DFT results

* Zr2ON2 [P1], neutral missing O atom, site 1a at 0.99 0.55 0.75, O-rich: r²SCAN defect formation energy 6.29 eV
* SnV2O7 [Pa-3], neutral missing vanadium atom, V-rich: r²SCAN defect formation energy 12.07 eV
* SrYBS4 [P21/m], neutral B vacancy, B-rich: r²SCAN (remark: Another defect let the crystal relax to a form that is 3 meV per atom lower, so the crystal is unstable at 0 K, and these numbers are for the undistorted form) defect formation energy 3.16 eV
* CaPdBN [P4/nmm], neutral N vacancy, N-rich: r²SCAN defect formation energy 3.88 eV
* Ti2AlN [R3m], neutral N vacancy, N-rich: r²SCAN defect formation energy 4.96 eV
* kesterite Ag2ZnGeS4 [I-4], neutral Zn vacancy, Zn-rich: r²SCAN defect formation energy 3.49 eV
* NaOsO3 [Pnma], neutral missing Na atom, Na-rich: r²SCAN defect formation energy 3.21 eV
* LaY7O12 [C2/c], neutral missing La atom, La-rich: r²SCAN defect formation energy 13.63 eV
* Gd3YO6 [R-3], neutral missing O atom, site 18f at 0.03 0.22 0.4, O-rich: r²SCAN defect formation energy 6.81 eV
* InGa3As4 [P-43m], neutral As vacancy, As-rich: r²SCAN+rVV10 defect formation energy 3.11 eV
* Be2SeS [I-42d], neutral S vacancy, S-rich: r²SCAN defect formation energy 5.49 eV
* BaBAsO5 [P3121], neutral missing O atom, site 6c at 0.15 0.58 0.32, O-rich: r²SCAN defect formation energy 2.24 eV
* CdS [P63mc], neutral S vacancy, site 2b at 1/3 2/3 0.44, S-rich: r²SCAN+rVV10 defect formation energy 2.98 eV
* Ti2GeSi3 [C2221], neutral Ti vacancy, site 4a at 0.25 0 0, Ti-rich: r²SCAN defect formation energy 3.79 eV
* chromium gallium carbide (Cr2GaC) [P63/mmc], neutral missing Cr atom, Cr-rich: r²SCAN defect formation energy 2.24 eV
* RhZn13 [C2/m], neutral Zn vacancy, site 4i at 0.39 0 0.57, Zn-rich: r²SCAN defect formation energy 0.34 eV
* HfZr4N [C2/c], neutral missing N atom, N-rich: r²SCAN defect formation energy 4.03 eV
* MgZnSi2As4 [I-4], neutral missing Si atom, site 2b at 0 0 0.5, Si-rich: r²SCAN (remark: ends as As on Si's site beside a vacancy of As) defect formation energy 2.33 eV
* Sr2P2S6 [P21/c], neutral missing S atom, site 4e at 0.36 0.5 0.26, S-rich: r²SCAN defect formation energy 1.47 eV
* Zr5Ir3 [P63/mcm], neutral Ir vacancy, Ir-rich: r²SCAN defect formation energy 3.52 eV
* molybdenum mononitride (MoN) [P63/mmc], neutral missing Mo atom, site 2a at 0 0 0, Mo-rich: r²SCAN defect formation energy -0.56 eV
* Ge2SiO6 [C2/c], neutral Si vacancy, Si-rich: r²SCAN defect formation energy 11.48 eV
* Zr2S [Pnnm], neutral missing Zr atom, site 4g at 0.42 0.25 0, Zr-rich: r²SCAN defect formation energy 1.71 eV
* In3GaO6 [Ia-3], neutral missing Ga atom, Ga-rich: r²SCAN defect formation energy 9.47 eV